{"compound": "HfV2O6", "space_group": "Pbcn, no. 60", "method": "r2SCANh", "calculated band gap [eV]": 1.47}